Task: estimate the r2SCAN+rVV10 result for N on Se's site in free-standing monolayer WSSe (Janus 2H) (remark: not checked against measurements).
Answer: neutral defect formation energy referenced to N₂ gas and solid Se 0.99 eV

Task: estimate the optB88-vdW//rev-vdW-DF2 result for the reaction CH2NH* → CHNH* + H* on Si-terminated NiSi2(111) (remark: the same calculation in rev-vdW-DF2 missed its lab check).
Answer: E_a from the adsorbed reactant 0.94 eV and apparent activation barrier, referenced to the gas-phase reactant -0.51 eV

Q: What does binary-encounter-Bethe (BEB) theory on Hartree-Fock orbitals with an ωB97M-V threshold give for gaseous LaBr (name: lanthanum monobromide) (remark: not checked against measurements; its ionization threshold is unsure; Hartree-Fock's electronic state may differ from DFT's; a ground state's spin is unsure; spin-contaminated)?
A: The peak electron-impact TICS is 12.5 Å² and the E(σ_max) for electron-impact ionization is 46 eV.

Task: estimate the ωB97M-V//ωB97X-D3(BJ) result for the gas-phase ion-pair formation e⁻ + ZrCpMe3 → ZrCpMe2⁺ + CH3⁻ + e⁻ (remark: not checked against measurements).
Answer: thermochemical threshold E_th(0 K) 8.97 eV

Q: What does r2SCAN+rVV10 give for the reaction Si-H + H2 → Si-H + H2 of one molecule with one Si-H bond in hydrogenated amorphous silicon, with 10% H (modelled as H12Si108) (at one 1.49 Å bond picked for a low transition state, with the attacked Si bonded to 2 H and 2 Si, and the leaving H to 1 Si, in the product) (remark: a learned potential made the glass)?
A: The distance between the attacked Si and the attacking H of the molecule is 1.49 Å.

Q: What does a collision-limit estimate on CCSD(T)//PBE0-D3(BJ) give for the gas-phase reaction BF3(NH3) → BF3 + NH3 (remark: not checked against measurements)?
A: The log10 of the upper limit to the high-pressure-limit rate constant (s⁻¹) at 200 °C is 8.6, the log10 of the upper limit to the high-pressure-limit rate constant (s⁻¹) at 300 °C is 10.1 and the log10 of the upper limit to the high-pressure-limit rate constant (s⁻¹) at 400 °C is 11.2.

Q: What does r2SCAN ΔSCF give for an added Al atom (bonded to 2 O at 1.85 to 2.11 Å, 2 N at 1.95 to 2.04 Å and 1 Ti at 2.96 Å; in the electrode's outer plane that the polarization points towards) at Al on N's site (in the electrode's outer plane that the polarization points towards) in a stack of TiN(111)–orthorhombic Hf₀.₅Zr₀.₅O₂–TiN(111) sandwich structure with its oxygen content raised by 5.6 atoms/nm² (remark: atoms' shifts narrowly missed their lab check; one small model of the interface; the oxide has a head-to-head domain wall; includes a wider rearrangement of the stack; atoms move off their sites; the oxide's binding energies are probably too high)?
A: The Fermi-level-referenced Al 2p binding energy (calibrated with one measured line) is 74.29 eV.

Q: What does RPBE//r2SCAN+rVV10 give for the ligand transfer F* + SiHCl(CH3)2 → Cl* + SiHF(CH3)2, which hands Cl to a top Hf atom (originally bonded to 5 F and 3 O) on F-terminated m-HfO₂(1̄11) (18.3 F nm⁻²) (simulation cell with a 1.31 nm² cross-section parallel to the surface) (remark: not checked against measurements; includes a rearrangement after desorption; the ligand ends on another atom; the starting site has a lower form; the surface is metastable, as it has a lower form)?
A: The desorption energy of the product molecule is -1.69 eV.

Q: What does RPBE on r2SCAN+rVV10 geometries give for Pt single atom on freestanding graphene with a V_6 hole (one C6 ring removed) edged by 6 substitutional O atoms (remark: the same calculation in r2SCAN+rVV10 missed its lab check)?
A: The maximum binding energy over all sites, relative to the free atom (positive = bound) is 1.92 eV, the E_TS − E_free atom for penetration through the sheet is 0.09 eV, the ΔE at the most stable site, relative to an adatom on the defect-free sheet is -0.83 eV and the transition-state energy of through-layer migration, adatom on the pristine layer as reference is 1.18 eV.

Task: estimate the transition-state theory on r2SCAN+rVV10 result for the reaction Ta(NMe2)5 → Ta(NMe2)4* + NMe2* (Ta(NMe2)5 = pentakis(dimethylamido)tantalum) at a full inhibitor layer of butanethiol (bound by BuSH → C4H9S* + ½ H2; 5.7 per nm²) on bare Ru(0001) (1.57 nm² cell, gas at 10 Pa) (remark: not checked against measurements; a surface atom is drawn up, over an unknown barrier; from a constrained structure, not a true saddle; the final products' energy is unknown; the top may be a constrained point on the way into the layer; with estimated vibrations).
Answer: log10(net TOF / s⁻¹) at 150 °C, without competing reactions -82.1, log10(net TOF / s⁻¹) at 250 °C, without competing reactions -67.7 and log10(net TOF / s⁻¹) at 350 °C, without competing reactions -57.8

Q: What does r2SCAN+rVV10 give for monoclinic HfO₂ (P21/c) alloyed with Sn at 6.25% of the metal sites (in-plane cell vectors of the polar phase's (001) plane scaled by +2% biaxial strain, own orientation of lowest energy, one special quasi-random Hf₃₀Sn₂O₆₄ cell) (remark: not checked against measurements)?
A: The average low-frequency dielectric constant at constant strain is 17.3, the static relative permittivity perpendicular to the film, strain fixed, long and twofold axes in-plane is 19.8, the one third of the trace of the optical dielectric tensor is 4.55, the lowest principal clamped static permittivity ε^S is 14.4, the middle principal static relative permittivity at fixed strain is 17.6 and the largest principal static ε_r at constant strain is 20.0.

Task: estimate the GGA-PBEsol result for an Ta(110) substrate with a pseudomorphic Cu coating (remark: the same calculation in r2SCAN+rVV10 missed its lab check on wetting).
Answer: wetting energy per atom for monolayer 1 (relative to unstrained bulk metal, negative if wetting is favorable) -0.14 eV, energy per atom to add ML 2, referenced to strain-free bulk metal 0.20 eV, energy per atom to add ML 3, referenced to strain-free bulk metal 0.40 eV, Δγ = (E_ML/sub − E_sub − N E_bulk)/A -0.30 J/m2, binding energy per atom of the first monolayer relative to free atoms (positive = bound) 4.22 eV and E_buried − E_overlayer per film atom, for the first monolayer under the top substrate layer 0.93 eV

Q: What does HSE06 hybrid DFT give for interstitial F in diamond cubic elemental silicon [Fd3̄m] (at the energy minimum of the migration path) (remark: the same calculation in r2SCAN missed its lab check)?
A: The relaxation volume ΔV_rel of the -1 charge state, Fermi energy at the valence band edge is 5.5 Å³ and the relaxation volume of the defect with charge -1, electron chemical potential at the CBM is 8.3 Å³.

Task: estimate the ωB97M-V//r2SCAN+rVV10 result for the reaction O-H* + MoOCl4 → O-MoOCl3* + HCl at a full inhibitor layer of ethanol (bound by EtOH + OH* → C2H5O* + H2O; 3.4 per nm²), less one molecule per cell, on amorphous SiO₂ film surface with an areal OH density of 4.1/nm² (cell footprint 1.45 nm²) (remark: not checked against measurements; an unconfirmed saddle; one patch of a glass that a learned potential made; the slab has a lower form).
Answer: transition-state energy referenced to the reactants at infinite separation -0.04 eV, ΔE‡ (from the adsorbed state) 1.02 eV and change in transition-state energy due to the inhibitor (inhibited − uninhibited, most favorable site on each) 0.30 eV

Task: estimate the r2SCAN+rVV10 result for Ga/Nb co-substituted Pca2₁ HfO₂ (Ga on 12.5% of cation sites, Nb on 12.5% of cation sites) (no applied stress, Hf₂₄Ga₄Nb₄O₆₄ quasirandom supercell (one configuration), homogeneous reversal via polar-spacer layer interchange) (remark: not checked against measurements).
Answer: energy barrier to polarisation reversal, ΔE_b 30.7 meV per formula unit, reaction energy of polarization switching, E_final − E_initial, without dopant rearrangement 12.0 meV per formula unit and half the switched polarization along c 43.8 μC cm⁻²

Task: estimate the ωB97M-V/C-PCM//B3LYP-D4 with no outer waters result for [Ce(H₂O)₈]³⁺(aq) + H₂PO₄⁻(aq) ⇌ [Ce(H₂PO₄)(H₂O)₇]²⁺(aq) + H₂O (ligand, in any protonation state: phosphate) (remark: the same calculation in ωB97M-V/SMD missed its lab check).
Answer: log stability constant (log₁₀ K) at 25 °C 8.1

Q: What does ωB97X-D3(BJ) give for gaseous MgMe(OH)⁺ (doublet, cation of: hydroxo(methyl)magnesium)?
A: The Hirshfeld charge on Mg is 0.99 e, the Hirshfeld charge of the methyl ligand is 0.33 e, the Hirshfeld (stockholder) charge of coordinated OH is -0.32 e, the Hirshfeld spin population ρ_spin(Mg) is 0.17, the Hirshfeld spin population of the methyl group is 0.83 and the Hirshfeld spin on the coordinated OH group is 0.01.

Task: estimate the harmonic transition-state theory on optB88-vdW//rev-vdW-DF2 result for Zn(C₂H₅)₂F(a) + WF₅(a) → W(C₂H₅)F₅(a) + Zn(C₂H₅)F(a) on a W(110) surface (remark: the same calculation in rev-vdW-DF2 missed its lab check on barriers; an adsorbate has partly split; a reactant or product has no intact minimum; further bonds break past the saddle).
Answer: log10 of the forward rate coefficient in s⁻¹ per surface site at 200 °C, for unit coverages of the reactants 2.0, log10 of the forward rate coefficient in s⁻¹ per surface site at 300 °C, for unit coverages of the reactants 3.9 and log10 of the forward rate coefficient in s⁻¹ per surface site at 400 °C, for unit coverages of the reactants 5.2

Task: estimate the PBEsol ΔSCF on HSE06 geometries result for a Si atom (bonded to 3 Si at 2.36 to 2.62 Å and 1 Ge at 2.41 Å; 2.2 Å from the defect's centre; 3.3 Å into the Si0.75Ge0.25 from the interface) at a Si vacancy (charge -2; 4.8 Å into the Si0.75Ge0.25 from the interface) in a stack of SiO₂/Si₀.₇₅Ge₀.₂₅(001) stack with the Si₀.₇₅Ge₀.₂₅ coherently strained to silicon (remark: atoms' shifts narrowly missed their lab check; one small model of the interface; the alloy is an ordered stand-in; the frozen core made Si's shifts 12% too large in test molecules).
Answer: E_B(Si 2p) − ⟨E_B⟩(Si 2p inside defect-free Si₀.₇₅Ge₀.₂₅) -0.82 eV, initial-state Si 2p CLS vs. the mean line of the defect-free Si₀.₇₅Ge₀.₂₅ interior -0.67 eV and contribution of final-state effects to the silicon 2p XPS peak shift from the mean position inside the Si₀.₇₅Ge₀.₂₅ without the defect -0.15 eV

Task: estimate the r2SCAN with HSE06 band edges result for interstitial Mg in ordered Hf₀.₅Zr₀.₅O₂ [Cmmm] (dopant-favourable growth limit, μ_Mg − μ_Mg(elemental) = -0.53 eV) (remark: a lower state may be missing; the host itself is unstable; the chemical potentials are unsure; not checked against measurements).
Answer: formation energy E_f of the defect with charge +2 for a Fermi level at the top of the valence band -6.73 eV and E_form (E_F at midgap) -1.43 eV

Q: What does transition-state theory on ωB97M-V//r2SCAN+rVV10 give for HfCl4 adsorbed on a full inhibitor layer of butanethiol (bound by BuSH + OH* → C4H9S* + H2O; 2.7 per nm²) on amorphous TiO₂ film surface with an areal OH density of 4.1/nm² (cell footprint 1.46 nm²) (remark: not checked against measurements; one patch of a glass that a learned potential made; with estimated vibrations)?
A: The E_a(molecular desorption, 250 °C) in the Arrhenius rate law is 2.22 eV, the log10(k_des/s⁻¹) for molecular desorption at 150 °C is -8.6, the log10(k_des/s⁻¹) for molecular desorption at 250 °C is -3.6 and the log10(k_des/s⁻¹) for molecular desorption at 350 °C is -0.1.

Q: What does ωB97X-D3(BJ) give for gaseous GaH3(OH2)⁺ (doublet, cation of: aquatrihydridogallium)?
A: The Hirshfeld charge on Ga is 0.59 e, the lowest partial atomic charge (Hirshfeld) on a lone hydrogen attached to the central gallium is -0.04 e, the maximum Hirshfeld charge among terminal H ligands on the Ga center is 0.04 e, the Hirshfeld charge on the aqua ligand is 0.36 e, the Hirshfeld spin population ρ_spin(Ga) is 0.31 and the lowest Hirshfeld atomic spin population of any monatomic H ligand on the central Ga is -0.01.

Q: What does r2SCAN+rVV10 give for the reaction WCl5 → WCl4* + Cl* (dissociative adsorption) on clean Ir(111) (cell cross-section 1.02 nm² parallel to the surface)?
A: The R(W-Cl) in the transition-state geometry, bond broken is 3.01 Å and the lower bound on the TS imaginary frequency is 76 cm⁻¹.

Task: estimate the RPBE on rescaled rev-vdW-DF2 geometries result for the Si-terminated tetragonal WSi₂(112) surface with one Si atom at 4.4 Å depth replaced by As (remark: the same calculation in rev-vdW-DF2 missed its lab check on pure metals).
Answer: formation energy of substitutional As at the Si site relative to AsH₃(g) − 3/2 H₂(g) and Si(s) 0.45 eV

Task: estimate the ωB97M-V/SMD//B3LYP-D4 result for the aqueous cleavage of the Si-F bond of Si(SiH3)3-F (a cluster model of silicon after a halogen's etch) by water (helped by F⁻) (3 further explicit waters, etchant at 1 mol/L, associative path) (remark: this method missed its lab check).
Answer: Gibbs free energy barrier at 25 °C (largest rise from the reactants or any preceding minimum, including off-path minima) 55.5 kJ mol⁻¹, log10(k_Eyring/s⁻¹) per bond at 25 °C with 1 mol/L etchant 3.1 and base-10 logarithm of the second-order rate constant per bond in L/(mol·s) from the Eyring equation at 25 °C and infinite dilution 3.5

Q: What does scalar-relativistic LDA give for a single gas-phase pair of neutral Ge and Ag atoms (lowest state found, E(AB) − E(A) − E(B)) (remark: not checked against measurements)?
A: The interaction energy at a separation of 0.3 Å is 9284.3 eV, the interaction energy at a separation of 0.35 Å is 6201.8 eV, the interaction energy at a separation of 0.4 Å is 4341.6 eV, the interaction energy at a separation of 0.45 Å is 3122.0 eV, the interaction energy at a separation of 0.5 Å is 2220.2 eV and the interaction energy at a separation of 0.6 Å is 1186.5 eV.

Task: estimate the RPBE//rev-vdW-DF2 result for the reaction CpH* → (Cp)* + H* on Al/Ni-terminated NiAl(110) precovered with 6.4 Al(CH3) per nm² (0.94 nm² of surface per periodic cell) (remark: the layer rearranges into a higher form than its reference, and a lower one may exist).
Answer: reverse barrier height, E_b,rev, from products at infinite separation on the surface 2.74 eV and apparent activation barrier, referenced to the gas-phase reactant 4.21 eV

Q: What does GGA-PBEsol give for wurtzite Zn0.67Mg0.33O with Be on 8.33% of the cation sites (stress-free, one quasi-random Zn28Mg16Be4O48 cell, uniform polarization reversal through the layered hexagonal structure) (remark: not checked against measurements)?
A: The energy barrier to polarisation reversal, ΔE_b is 82.0 meV per formula unit, the reaction energy of polarization switching, E_final − E_initial, without dopant rearrangement is -1.2 meV per formula unit and the half the switched polarization along c is 84.5 μC cm⁻².

Q: What does r2SCAN+rVV10 give for magnesium and zirconium co-doped AlN, rocksalt phase, at 12.5% and 12.5% of the cation sites, respectively (no applied stress, one SQS realization with cell contents Al₃₆Mg₆Zr₆N₄₈)?
A: The Q_Bader(Al), mean is 2.53 e, the Q_Bader(Zr), mean is 2.36 e, the Q_Bader(Mg), mean is 1.71 e and the Q_Bader(N), mean is -2.41 e.

Q: What does ωB97M-V/SMD//B3LYP-D4 with no outer waters and a literature proton hydration energy give for Ge(C₃H₃O₄)(OH)₃(aq) + H₂O = Ge(C₃H₂O₄)(OH)₃(H₂O)⁻ + H⁺ (ligand, in any protonation state: malonate) (remark: this method missed its lab check; the method's mean absolute error on like measurements is 4.1 log units)?
A: The acid dissociation constant (pKa) at 25 °C is 2.0 and the standard Gibbs free energy of reaction at 25 °C is 11.2 kJ mol⁻¹.

Q: What does r2SCAN+rVV10 give for the band of the Hf-O stretch of O bonded to C and Hf (mixed with the torsion of NH2 bonded to Si; one mode per cell) at the reacting site after the step N-H* + Hf(MeCp)2Me(OMe) → N-Hf(MeCp)2(OMe)* + CH4 on β-Si₃N₄(0001) (NH₂: 6.0 nm⁻², NH: 6.0 nm⁻²) (cell covering 1.5 square nanometres) (remark: the product may have lower forms)?
A: The average bond length for the stretching mode is 1.960 Å and the Cartesian harmonic force constant k coupling the two atoms along their bond is 16.9 eV/Å².

Task: estimate the r2SCAN+rVV10 result for a free-standing (100) film of 6 cation layers cut from polar orthorhombic (Pca21) ZrO2 (polar axis c, with 1 × (3 O replaced by 2 N) on each face per 26 Å² cell) (remark: not checked against measurements).
Answer: surface energy γ (mean of both faces, relative to the crystal and free NH3 and H2O at 0 K) 5.51 J/m2, energy with respect to the bulk monoclinic (P21/c) phase and isolated NH₃ and H₂O molecules at 0 K 1510.2 meV per cation, energy of the uncleaved crystal above the bulk monoclinic phase (space group P21/c) 34.8 meV per cation, reaction energy per 3 O replaced by 2 N in the bare film, consuming NH₃ and releasing H₂O (negative if favorable) 6.016 eV, abs. face-to-face vacuum-level offset 0.04 eV and change in ionization potential relative to the bare film (from the bulk VBM, averaged over both surfaces) -0.23 eV